{"formula": "NbTa4MoC6", "sg": "P3m1, #156", "xc": "PET-MAD-S 1.6 (machine-learned potential)", "shear modulus (VRH average) [GPa]": 134.9, "isotropic Young's modulus in the Voigt–Reuss–Hill (VRH) scheme [GPa]": 345.1, "C11 [GPa]": 431.1, "C12 [GPa]": 149.4, "C13 [GPa]": 202.0, "C33 [GPa]": 376.5}